Simulation summary

Within r2SCANh, NiF3 (R-3) is found to have a total magnetic moment per atom of 0.25 μB/atom.
Within r2SCAN+D4, IrSeBr (F-43m) is found to have a total magnetic moment per atom of 0.00 μB/atom.
YFe2B2 (Fddd) was studied in GGA-PBE, where its total magnetic moment per atom equals 0.04 μB/atom.
Rb3Cr(O2)4 (I-42m) was studied in r2SCAN meta-GGA (remark: the magnetic order is undecided), where its total magnetic moment per atom equals 0.08 μB/atom.
GdCoAl3 (Pm-3m) was studied in r2SCAN meta-GGA, where its total magnetic moment per atom equals 1.59 μB/atom.
Fe3Cl8 (P-3) was studied in r2SCAN+U+rVV10, where its total magnetic moment per atom equals 0.55 μB/atom.
Within r2SCAN meta-GGA, Ca2FeTcO6 (P21/c) is found to have a total magnetic moment per atom of 0.00 μB/atom.
Cs2SiF6 (P6_3mc) was studied in r2SCAN meta-GGA, where its total magnetic moment per atom equals 0.00 μB/atom.
Within r2SCAN+U, LiNiOsO4 (Imma) is found to have a total magnetic moment per atom of 0.13 μB/atom.
Within r2SCAN meta-GGA, KNaHgTe2 (P2/m) is found to have a total magnetic moment per atom of 0.00 μB/atom.
Sr3P4 (Fdd2) was studied in r2SCAN+rVV10, where its total magnetic moment per atom equals 0.00 μB/atom.
Within r2SCAN meta-GGA, NbCuGa (Amm2) is found to have a total magnetic moment per atom of 0.00 μB/atom.
Within GGA-PBE, Sr3Si5 (P-62m) is found to have a total magnetic moment per atom of 0.00 μB/atom.
hexagonal perovskite CsVCl3 was studied in HSE06 hybrid DFT, where its total magnetic moment per atom equals 0.00 μB/atom.
Within r2SCAN meta-GGA, La2HgSb4 (P-4m2) is found to have a total magnetic moment per atom of 0.00 μB/atom.
Within r2SCAN meta-GGA, LiLuOF2 (P4/nmm) is found to have a total magnetic moment per atom of 0.00 μB/atom.
MoS2Br12 (C2/m) was studied in r2SCAN+U+rVV10 (remark: the magnetic order is undecided), where its total magnetic moment per atom equals 0.00 μB/atom.
Cs3TlBr4 (I4_1/amd) was studied in r2SCAN+rVV10, where its total magnetic moment per atom equals 0.00 μB/atom.
Within r2SCAN meta-GGA, LuBC2 (Pbam) is found to have a total magnetic moment per atom of 0.00 μB/atom.
Cs3Ge2Cl9 (P3m1) was studied in r2SCAN+rVV10, where its total magnetic moment per atom equals 0.00 μB/atom.
Within r2SCAN+rVV10, Tl2WCl6 (I4/mmm) is found to have a total magnetic moment per atom of 0.00 μB/atom.
K2CrF6 (I4/mmm) was studied in r2SCAN+rVV10 (remark: the magnetic order is undecided), where its total magnetic moment per atom equals 0.22 μB/atom.
KGaSe2 (I-42d) was studied in GGA-PBE, where its total magnetic moment per atom equals 0.00 μB/atom.
Within r2SCAN meta-GGA, NdPt3Cd2In3 (Amm2) (remark: 4f moments left out) is found to have a total magnetic moment per atom of 0.00 μB/atom.
TaWFe2B2 (Pmn2_1) was studied in r2SCAN meta-GGA, where its total magnetic moment per atom equals 0.00 μB/atom.
CsNO2 (Amm2) was studied in r2SCANh, where its total magnetic moment per atom equals 0.00 μB/atom.
Within r2SCANh, LuHfSbO6 (P2/c) is found to have a total magnetic moment per atom of 0.00 μB/atom.
FeCo3AlSi (Immm) was studied in GGA-PBE, where its total magnetic moment per atom equals 1.00 μB/atom.
Within GGA-PBE, Ni2SiP2 (P42/nmc) is found to have a total magnetic moment per atom of 0.00 μB/atom.
LiV2F7 (C2/c) was studied in r2SCAN+U (remark: the magnetic order is undecided), where its total magnetic moment per atom equals 0.40 μB/atom.
Ba2RuO3(BO3) (P-421m) was studied in r2SCAN meta-GGA, where its total magnetic moment per atom equals 0.00 μB/atom.
YB2C (Pbam) was studied in r2SCAN+rVV10, where its total magnetic moment per atom equals 0.00 μB/atom.